DFT results

With HSE06, we obtain for a missing Si atom near the SiO2/4H-SiC(1-100) interface (d = 1.0 Å into 4H-SiC (interface 1), bonds to 3 C + 1 O) (remark: one site in one model; the defect moves or rebonds away from this site; this method missed its lab check) an isotropic C-13 hyperfine coupling of the atom with the most spin (charge state +3) of 113.8 MHz. With optB86b-vdW on r²SCAN geometries, we obtain for Fe migration by the vacancy mechanism in IrAl in Pm-3m (on Ir's site, paired with a vacancy of Ir) (remark: the same calculation in r2SCAN missed its lab check; may not be converged with the cell's size; an upper bound) an activation energy of diffusion at a fixed vacancy concentration of 4.50 eV. Calculations on 2H-phase MoTe2 (P63/mmc) with 6.25% substitution of Br for Te (dopant density 1.6×10²¹ cm⁻³) (bulk vdW solid, neutral dopant array, undoped-host lattice parameters from r2SCAN+rVV10, site point group m, SOC off) with HSE06 on r²SCAN+rVV10 geometries (remark: not checked against measurements; another form is close in energy, and other methods may prefer it) yield an energy of the conduction valley at K relative to the band edge (undoped host) of 0.175 eV, a depth of the valence valley at K below the valence band edge (undoped host) of 0.054 eV and a change on doping in the depth of the valence valley at K below the valence band edge of -0.027 eV. Calculations on a defect pair of a fluorine-on-carbon substitution and a vanadium-on-silicon substitution in 4H-SiC (4H polytype, charge -1, spin 3/2, on the hexagonal site of Si and the quasi-cubic site of C, about Cs symmetry, nucleus: Si with 4 C at 1.84 to 1.91 Å, 3.08 Å from the atom with the most spin, mean of 2 alike) with HSE06 (remark: the isotropic part lacks core polarization) yield a principal ²⁹Si hyperfine value (smallest in size) of -12.8 MHz, a principal ²⁹Si hyperfine value (middle in size) of -13.4 MHz and a principal ²⁹Si hyperfine value (largest in size) of -14.3 MHz.